Crystal, Symmetry, System, Functional, Remark, Result
a-HfO2/a-InGaZnO4 stack, -, "interstitial H (charge +1; 1.7 Å into the amorphous HfO2 from the interface; nearest its centre are H at 0.0 Å, O at 1.0 Å and O at 1.7 Å) in a stack", PBEsol on HSE06 geometries, atoms' shifts narrowly missed their lab check; one small model of the interface, "defect-induced Hf 4f core-level binding-energy shift without final-state effects, for an individual atom 3.0 Å from the defect centre 0.34 eV; change in O 1s binding energy on introducing the defect (initial-state model, single atom, lower in value of 2 kinds of site 3.0 Å from the defect centre) -0.06 eV; defect-induced O 1s XPS binding energy shift in the initial-state approximation for the one atom of the higher-valued of 2 types located 3.0 Å from the center of the defect 0.10 eV; defect-induced Hf 4f core-level binding-energy shift without final-state effects, for an individual atom 3.3 Å from the defect centre -0.02 eV; defect-induced In 3d core-level binding-energy shift without final-state effects, for an individual atom 3.3 Å from the defect centre 0.18 eV; defect-induced O 1s core-level binding-energy shift without final-state effects, for an individual atom 3.3 Å from the defect centre 0.13 eV"
bare TiN(100), -, "O atom (bonded to C, and to Ti of the surface; one of 2 alike) of intact adsorbed CO2, coverage 0.86 per nm²", r²SCAN+rVV10, -, "d_O-C 1.27 Å; O–Ti bond length to the surface 2.21 Å; height along the surface normal, measured from the adsorbate-free slab's topmost heavy atom 1.9 Å"
amorphous 2:1:2 indium-gallium-zinc oxide, -, "O atom (of a hydroxyl; neighbours Zn at 2.09 Å (which has 4 O), In at 2.19 Å (6 O), In at 2.20 Å (6 O); H at 0.998 Å; 1.0 Å from the defect) at interstitial H (charge +1; as a hydroxyl; nearest metals In at 2.6 Å, Zn at 2.7 Å, In at 2.7 Å, In at 2.7 Å and In at 2.8 Å), broadened by 1 eV, energy scale aligned to the experimental peak of ZnO", r²SCAN with half a core hole, not checked against measurements; a learned potential made the glass, X-ray absorption cross-section σ at O K-edge peak 1 of 2 0.61 Mb; O K-edge absorption cross section at the 2nd of 2 peaks 1.71 Mb
InGaZnO4 (R3m) with Si on 25% of the In sites (3.1×10²¹ cm⁻³), -, "crystal with Ga and Zn in separate layers, periodic array of neutral dopants, at the undoped r2SCAN lattice, no spin-orbit coupling", DFT-r2SCAN, not checked against measurements, "Fermi level referenced to the CBM in the charged, jellium-compensated undoped cell with as many conduction electrons 1.997 eV"
α-cristobalite SiO2 (101) with silanol number αOH = 4.9 nm⁻² (single silanols), -, "N atom (in Cl2H3HfN2; bonded to H, N and Hf; accepting an H bond from O) of the adsorbed product of the step O-HfCl3* + N2H4 → O-HfCl2(NHNH2)* + HCl (earlier: HfCl4 binds at O-H and loses Cl as HCl), surface coverage 0.61 nm⁻²", r²SCAN ΔSCF on r²SCAN+rVV10 geometries, not checked against measurements; the product may have lower forms, N 1s binding energy shift relative to N bonded to 2 H and N in gas-phase N2H4 -1.31 eV; initial-state N 1s binding energy shift with respect to N bound to 2 H and another N in gaseous N2H4 0.73 eV; core-hole screening contribution to the N 1s binding energy shift with respect to N bound to 2 H and another N in gaseous N2H4 -2.04 eV
gaseous RuF2(OH), -, name: difluoro(hydroxo)ruthenium, binary-encounter-Bethe (BEB) theory on Hartree-Fock orbitals with an ωB97M-V threshold, not checked against measurements; Hartree-Fock's electronic state may differ from DFT's, total electron-impact ionization cross section at the peak 7.94 Å²; electron impact energy at maximum σ_ion 107 eV
a 5-layer stack of BN in Ab Ca Ab Bc Ca stacking, -, "sites lettered from the bottom, anions in capitals", r²SCAN+rVV10, not checked against measurements, conduction band minimum at M relative to the top vacuum level -1.058 eV; layer-projected weight of the conduction band minimum (CBM) on layer 1 from the bottom 1 %; layer-projected weight of the conduction band minimum (CBM) on layer 2 from the bottom 7 %; layer-projected weight of the conduction band minimum (CBM) on layer 3 from the bottom 23 %; layer-projected weight of the conduction band minimum (CBM) on layer 4 from the bottom 40 %; layer-projected weight of the conduction band minimum (CBM) on layer 5 from the bottom 29 %
scandium trialuminide, Pm-3m, "La on the Al site, chemical potentials bounded by the elemental phases or spontaneous vacancy formation, competing compounds not considered", RPBE on r²SCAN geometries, not checked against measurements, dissolution energy of La from bulk La (Al-rich) 2.73 eV; dissolution energy of La from bulk La (Sc-rich) 2.15 eV
bare (0001)-oriented ruthenium surface, -, "Mo atom (in MoO2; bonded to 2 O, and to 2 Ru of the surface) of the adsorbed product of the step MoO2Cl* → MoO2* + Cl* (earlier: MoO2Cl2 dissociates at its bond to Cl), surface coverage 0.99 nm⁻²", PBEsol ΔSCF on r²SCAN+rVV10 geometries, not checked against measurements; the product may have lower forms; less sure for a transition metal in a compound, Mo 3d5/2 core-level shift relative to Mo bonded to 2 O and 2 Cl in gas-phase MoO2Cl2 after adding the work function of the adsorbate-free surface -5.39 eV
gaseous Nb(NEt2)3, -, name: tris(diethylamido)niobium, binary-encounter-Bethe (BEB) theory on Hartree-Fock orbitals with an ωB97M-V threshold, not checked against measurements; Hartree-Fock's electronic state may differ from DFT's, total electron-impact ionization cross section at the peak 44.1 Å²; electron impact energy at maximum σ_ion 75 eV
amorphous Si3N4 with surface densities of 4.3 NH2 and 4.3 NH per nm², -, "bis(2,4-dimethylpentadienyl)ruthenium adsorbed on a full inhibitor layer of acetylacetone (enol) (bound by Hacac + NH2* → C5H7O2* + NH3; 3.4 per nm²), less one molecule per cell,, surface cell area 1.16 nm²", transition-state theory on r²SCAN+rVV10, not checked against measurements; one patch of a glass that a learned potential made; the slab has a lower form; with estimated vibrations, "Arrhenius desorption activation energy of the intact molecule at 250 °C 0.74 eV; log₁₀ of the Arrhenius prefactor for desorption of the intact molecule, in s⁻¹, at 250 °C 18.9; log10 k_des (k_des in s⁻¹) for desorption of the intact molecule at 150 °C 10.1; log10 k_des (k_des in s⁻¹) for desorption of the intact molecule at 250 °C 11.8; log10 k_des (k_des in s⁻¹) for desorption of the intact molecule at 350 °C 12.9"
tellurantimony (antimony(III) telluride), -, O at an interstitial site, r²SCAN+rVV10 with HSE06 band edges, a lower state may be missing; a further charge may be stable; this method missed its lab check, highest stable defect charge state 0.00 e; minimum stable charge state -2 e
reactant complex of the gas-phase ligand exchange Si(CH3)3(N(CH3)2) + BH3 → SiH(CH3)2(N(CH3)2) + BH2CH3, -, S = 0, ωB97X-D3(BJ), -, r(Si–C) of the scissile bond 1.86 Å; Mayer bond order for the silicon–carbon bond that undergoes cleavage in the reaction 1.20; r(B–H) of the scissile bond 1.22 Å; Mayer bond order for the boron–hydrogen bond that undergoes cleavage in the reaction 0.94; r_Si–H (bond formed during the reaction) 2.87 Å; MBO(Si–H) for the bond formed during the reaction 0.00
bare (111)-oriented iridium surface, -, "C atom (in C6H18HfN3; bonded to 3 H and N; C-N 1.45 Å) of the adsorbed product of the step Hf(NMe2)4 → Hf(NMe2)3* + NMe2*, surface coverage 0.98 nm⁻²", PBEsol ΔSCF on r²SCAN+rVV10 geometries, "its lab check passed, but had no case like this; the product may have lower forms; the hole is probably overscreened in this small cell", "C 1s binding energy (referenced to the Fermi level, calibrated to one measured line) 285.57 eV"
gaseous SbHBr2, -, name: dibromohydridoantimony, ωB97M-V//ωB97X-D3(BJ), not checked against measurements, IE_v 9.77 eV; adiabatic ionisation energy to the rearranged cation 9.00 eV; EA_vert 0.50 eV; AEA 1.99 eV; anion vertical detachment energy 3.69 eV
CoSi, P213, Co-Si divacancy, RPBE, the same calculation in r2SCAN missed its lab check on diffusion in compounds; a lower path may exist, "diffusion energy barrier 1.26 eV; sum of defect formation energy and migration barrier, stoichiometric crystal at 300 °C 3.71 eV"